Calculated properties

crystal  symmetry  system  method  remark  result
a-SiO<sub>2</sub> on a-InGaZnO<sub>4</sub>  -  O atom (bonded to 2 Zn at 1.98 to 2.00 Å and 2 In at 2.19 Å; 2.7 Å from the defect's centre; 6.4 Å into the amorphous InGaZnO4 from the interface) at interstitial O (charge -2; 4.4 Å into the amorphous InGaZnO4 from the interface) in a stack  HSE06 ΔSCF  atoms' shifts narrowly missed their lab check; one small model of the interface; atoms move off their sites; not converged with the cell's size  core-level O 1s binding-energy shift (relative to the mean line inside the amorphous InGaZnO4 without the defect) -1.06 eV
cubic Rh  Fm-3m  random distribution of Cl on the Rh sublattice, defect-to-lattice-site ratio 2.9:100  PBEsol  -  density of states at the Fermi level 1.2 states/(eV atom)
amorphous solid Co<sub>65</sub>Ti<sub>35</sub>  -  melt-quenched, spin-polarised run started ferromagnetic  LDA on PBEsol geometries  a learned potential made the glass  mean size of an atom's magnetic moment 0.14 μB; largest size of an atom's magnetic moment 1.12 μB
Zn-doped Ge (Fd-3m, 3.12 at.% substitutional Zn, 1.4×10²¹ cm⁻³)  -  neutral dopants arranged periodically, fixed undoped r2SCAN cell, without spin-orbit interaction, E<sub>c</sub> evaluated at L  LAK on r2SCAN geometries  not checked against measurements  shift of the valence band edge on doping (aligned at the host's cores) 0.353 eV; spectral weight kept by the valence band edge 88 %; share of the valence band edge on Zn 6.1 %; shift of the conduction band edge on doping (aligned at the host's cores) 0.170 eV; spectral weight kept by the conduction band edge 92 %; share of the conduction band edge on Zn 1.2 %
zinc-blende GaAs  F-43m  N on As's site next to interstitial H, charge 0, spin 1/2, about C3v symmetry, nucleus: As with 4 Ga at 2.45 to 2.46 Å, 10.3 Å from the atom with the most spin, mean of 3 alike  DD-PBE0 on HSE06 geometries  the isotropic part lacks core polarization  isotropic ⁷⁵As hyperfine coupling a 9.32 MHz; axial ⁷⁵As hyperfine coupling b (A∥ = a + 2b) 0.31 MHz
gaseous AlCl(NMe2)  -  name: chloro(dimethylamido)aluminium  binary-encounter-Bethe (BEB) theory on G0W0 levels//ωB97X-D3(BJ)  not checked against measurements  total electron-impact ionization cross section at 10 eV 0.393 Å²; total electron-impact ionization cross section at 12 eV 1.01 Å²; total electron-impact ionization cross section at 15 eV 2.83 Å²; total electron-impact ionization cross section at 20 eV 6.38 Å²; total electron-impact ionization cross section at 30 eV 11.1 Å²; total electron-impact ionization cross section at 50 eV 14.7 Å²
bare Ru(0001)  -  surface Ru atom (bonded to 9 Ru, and to Al of the adsorbate; level with the adsorbate-free surface's top heavy atom) beside intact adsorbed AlMeCl2, coverage 0.99 per nm²  r2SCAN on r2SCAN+rVV10 geometries  at best metastable, as a reacted form is lower  Bader charge of Ru (ground state) -0.55 e; Bader charge of Ru (with the core hole, counting its charge) -0.76 e
amorphous InGaZnO_x (In/Ga/Zn molar ratio 1/1/4)  -  H atom (neighbours Ga at 1.64 Å (which has 3 O), Zn at 1.83 Å (3 O); nearest O at 2.80 and 2.80 Å) at an O vacancy holding one H (charge +1; as H on metal; the missing O was bonded to 1 In, 1 Ga and 2 Zn; nearest metals Ga at 1.8 Å, Zn at 2.0 Å, In at 2.5 Å, Zn at 2.6 Å and Ga at 3.2 Å)  HSE06 on r2SCAN geometries  such values missed their lab check, which had only other elements; a learned potential made the glass  quadrupole coupling C_Q of ²H 0.062 MHz; field-gradient asymmetry η 0.44
ordered Hf<sub>0.5</sub>Zr<sub>0.5</sub>O<sub>2</sub>  Pc  hydrogen interstitial neighboring a gallium atom occupying a hafnium lattice site, polar orthorhombic phase, Hf and Zr in alternate (001) planes, charge -1, spin 1/2, about C1 symmetry, nucleus: O with 1 Hf at 1.98 Å and 1 Zr at 2.04 Å, 2.47 Å from the atom with the most spin  DD-PBE0 on HSE06 geometries  this charge is never the stable one  isotropic ¹⁷O hyperfine coupling a -43.7 MHz; axial ¹⁷O hyperfine coupling b (A∥ = a + 2b) -5.46 MHz; quadrupole coupling eQVzz/h of ¹⁷O 1.26 MHz; net spin on the atom (in its Voronoi cell) 0.043 electrons
interstitially dissolved F in the subsurface region of CoSi(100) terminated by Co and Si  -  1.3 × 10¹⁴ F atoms/cm², most stable position in the 2.15–4.3 Å depth range  BEEF-vdW on rescaled rev-vdW-DF2 geometries  the same calculation in rev-vdW-DF2 missed its lab check on pure metals  energy relative to F on the surface 5.91 eV
hydroxylated α-cristobalite SiO<sub>2</sub>(101) (single silanols, 4.9 OH/nm²)  -  reaction O-SiH(NMe2)2* + H2O → O-Si(NMe2)2(OH)* + H2 (co-reactant's ligand exchange; following O-H* + SiH(NMe2)3 → O-SiH(NMe2)2* + HNMe2; the grafted Si is bonded to one O of the surface), 1.63 nm² supercell  transition-state theory on RPBE//r2SCAN+rVV10  r2SCAN+rVV10 missed its lab check on barriers; a higher saddle may lie on the way  log10 of the rate of crossing the barrier in s⁻¹ (from the gas at 1 Torr, per free site, 100 °C) -17.8; log10 of the rate of crossing the barrier in s⁻¹ (from the gas at 1 Torr, per free site, 200 °C) -13.8; log10 of the rate of crossing the barrier in s⁻¹ (from the gas at 1 Torr, per free site, 300 °C) -11.2; log10 of the rate of crossing the barrier in s⁻¹ (from the gas at 1 Torr, per free site, 400 °C) -9.3; log10 of the rate constant of crossing the barrier in s⁻¹ (from the adsorbed state, 100 °C) -11.2; log10 of the rate constant of crossing the barrier in s⁻¹ (from the adsorbed state, 200 °C) -6.3
Si(100)-(2×1), with one OH and one H on each dimer, and every OH on the same side of the row  -  C atom (bonded to 3 H and C; one of 4 alike) of intact adsorbed Hf(NEtMe)4, coverage 0.42 per nm²  HSE06 ΔSCF on r2SCAN+rVV10 geometries  its lab check passed, but had no case like this; the surface is metastable, as it has a lower form; at best metastable, as a reacted form is lower  core-level C 1s binding energy (from the vacuum level of the adsorbate-free surface, calibrated to one measured line) 289.47 eV
monoclinic HfO<sub>2</sub>  -  vacant oxygen site neighboring a lutetium atom occupying a hafnium lattice site, charge-state-specific ground-state geometry  DD-r2SCAN  the supercell may bias an open shell's anisotropy; not checked against measurements  slope of the formation energy with tensile biaxial strain in the (001) plane (charge 0) -34 meV/%; slope of the formation energy with tensile strain under uniaxial stress along [100] (charge 0) -26 meV/%
bare β-Si3N4(10-10)  -  surface Si atom (bonded to 3 N; 0.1 Å below the adsorbate-free surface's top heavy atom; one of 2 alike) beside reacted SiH4 (split into SiH3 (on N) and H (on Si)), coverage 0.76 per nm²  r2SCAN+rVV10  other products may be lower  shortest bond length Si-N 1.63 Å; longest bond length Si-N 1.67 Å
amorphous InGaZnO4  -  O atom (bonded to 3 In and 1 Ga; 3.45 Å from the defect) at an O vacancy holding one H (charge -1; as H on metal; the missing O was bonded to 1 In, 2 Ga and 1 Zn; nearest metals Zn at 1.9 Å, Ga at 1.9 Å, In at 2.5 Å, Ga at 2.9 Å and Ga at 3.1 Å)  r²SCAN  not checked against measurements; a learned potential made the glass; it may ionize in a larger cell; metals trap two of the electrons, and in HSE06 such forms are almost never as stable as charge +1; includes a lasting rearrangement of the glass; without the cell's charged background, about 0.2 eV higher per unit of positive charge; with the core hole its sign may differ  initial-state O 1s binding-energy shift (relative to its element's mean in the defect-free film) -0.52 eV; initial-state O 1s binding-energy shift (relative to the same atom without the defect) -0.35 eV
diffusion of the pair of substitutional Al and a vacancy on Si sites along the (211) twin boundary in C11b WSi2  -  -  PBEsol  not checked against measurements  migration barrier (along [1-20]) 1.71 eV; migration barrier (along [21-5]) 1.71 eV; migration barrier in the easiest direction minus the bulk's 1.04 eV